BaAg2GeS4 [I-42m], (101) surface
functional: r2SCAN
surface energy: 0.47 J/m²

Hf-Ta-Ga compound Hf3TaGa2 [Fmm2], (1 0 1) slab
functional: r2SCAN
surface energy: 2.21 J/m²

BaGa2Sb2 (barium gallium antimonide) [Pnma], (1 1 1) slab
functional: r²SCAN+rVV10
surface energy: 0.66 J/m²

Ag16ScGa15Se24S8 [P1], (1-10) surface
functional: r2SCAN
surface energy: 0.42 J/m²

RuBe7Ge8As16(0 1 -1) surface [P1]
functional: r2SCAN
remark: perhaps lowered by a distortion
surface energy: 0.78 J/m²

AgAlSiSe4(1 0 5) surface [I-4]
functional: r²SCAN+rVV10
surface energy: 0.52 J/m²

HgBeSe2 (mercury beryllium selenide) [I-42d], (1 0 0) slab
functional: r2SCAN
surface energy: 0.46 J/m²

NdGaSb2 (neodymium gallium antimonide) [I-42d], (1 1 6) slab
functional: r²SCAN+rVV10
surface energy: 0.82 J/m²

Sb4Te3Se3(10-17) surface [R3m]
functional: r²SCAN+rVV10
surface energy: 0.41 J/m²

Al2CTe(1 0 1) surface [I-42d]
functional: r2SCAN
surface energy: 1.00 J/m²

Fe-Co-Al compound FeCo2Al4 [I4/mmm], (2 1 3) slab
functional: r2SCAN
surface energy: 2.17 J/m²

Fe-Co-Al compound Fe2Co5Al [Pbam], (0 4 1) slab
functional: r2SCAN
surface energy: 2.25 J/m²

Sr-Pd-Sn compound Sr2PdSn6 [Cmce], (1 0 0) slab
functional: PBEsol
surface energy: 0.79 J/m²

Fe-In compound FeIn3 [P42/mnm], (1 0 1) slab
functional: r²SCAN+rVV10
surface energy: 0.94 J/m²

Nb-W compound NbW4 [C2/m], (0 1 0) slab
functional: r2SCAN
surface energy: 3.29 J/m²

Na2Mg(CO3)2(0001) surface [R-3]
functional: r2SCAN
surface energy: 0.34 J/m²

Mg3FeO4 (magnesium iron oxide) [C2/m], (1 -1 3) slab
functional: r²SCAN+U+rVV10
surface energy: 1.18 J/m²

Cu-Al compound Cu7Al [Fm-3m], (3 3 1) slab
functional: r2SCAN
surface energy: 1.77 J/m²

CaLa8Sc7O24 (calcium lanthanum scandium oxide) [P-1], (0 2 1) slab
functional: r2SCAN
surface energy: 1.11 J/m²

K5CuAs2 [P63/mmc], (20-21) surface
functional: r²SCAN+rVV10
surface energy: 0.35 J/m²

Pd2Sb (palladium antimonide) [I4/mmm], (2 1 1) slab
functional: r2SCAN
remark: perhaps lowered by a distortion
surface energy: 0.86 J/m²

ε-FeSi-type nickel monosilicide(1 0 0) surface, no spin
functional: r2SCAN
surface energy: 0.86 J/m²

Hf3Al3N (hafnium aluminum nitride) [Fd-3m], (3 1 1) slab
functional: r2SCAN
surface energy: 1.96 J/m²

Ac-Cu-Zn compound AcCu2Zn9 [I41/amd], (0 0 1) slab
functional: r2SCAN
surface energy: 1.32 J/m²

CsAlO2 [Fd-3m], (110) surface
functional: r²SCAN+rVV10
surface energy: 1.25 J/m²

La3SiO2N3(1 1 0) surface [Fmm2]
functional: r2SCAN
surface energy: 1.34 J/m²

Sc-Pt-Sn compound ScPtSn [P-62c], (10-10) slab
functional: r2SCAN
surface energy: 1.38 J/m²

Ta-Nb-In compound TaNb6In [Pm-3], (1 1 0) slab
functional: r2SCAN
surface energy: 2.49 J/m²

Nb-Rh-Au compound Nb6RhAu [Pm-3], (2 2 1) slab
functional: PBEsol
surface energy: 2.67 J/m²

AuCu3-type PrSn3(2 1 1) surface
functional: r²SCAN+rVV10
surface energy: 0.75 J/m²

realgar (As4S4) [P21/c], (120) surface
functional: r²SCAN+rVV10
surface energy: 0.19 J/m²

FePdSb6 [C2/m], (110) surface, no spin
functional: r2SCAN
surface energy: 0.90 J/m²